First-principles data

a-Si<sub>2</sub>N<sub>2</sub>O, reaction Si-O + HCl → Si-Cl + H-O of one molecule with one Si-O bond, one bond selected for low TS and product energies, r = 1.63 Å, CN(attacked Si) = 3 O + 1 N, CN(leaving O) = 2 Si, angle at the leaving atom 120° | PBE0-D3(BJ) on r²SCAN+rVV10 geometries (remark: a learned potential made the glass; the attacked bond doesn't fully break) | calculated band gap E<sub>g</sub> at Γ for the transition structure 5.89 eV | calculated E<sub>g</sub>(Γ) of the product cell 6.00 eV